ordered SbSeBr0.25Cl0.75 (space group P3m1), -3.6% strain applied along the [1-100] axis / r²SCAN+D3(BJ) (remark: without LO-TO splitting) / top zone-centre optical mode: 232 cm^-1
HfTaGaC (space group P-3m1), -1% isotropic strain within the (11-20) plane / PET-MAD-S 1.6 (machine-learned potential) (remark: without LO-TO splitting) / top zone-centre optical mode: 614 cm^-1
cubic perovskite SrSiO3, at p = 5 GPa / PBEsol (remark: without LO-TO splitting) / top zone-centre optical mode: 653 cm^-1
Zr6CB5 (space group P4/mmm) / PBEsol (remark: without LO-TO splitting) / top zone-centre optical mode: 552 cm^-1
Fe3Al (space group Fm-3m) / LDA (remark: doubtful; without LO-TO splitting) / top zone-centre optical mode: 392 cm^-1
Sn2Si7C (space group R3m), +1.5% isotropic strain within the (0001) plane / MACE-MPA-0 (machine-learned potential) (remark: without LO-TO splitting) / top zone-centre optical mode: 550 cm^-1
YV2Ga2 (space group I4/mmm), at 10 GPa / PBEsol (remark: without LO-TO splitting) / top zone-centre optical mode: 306 cm^-1
SnCdHg3S5 (space group R3m) / r²SCAN (remark: without LO-TO splitting) / top zone-centre optical mode: 274 cm^-1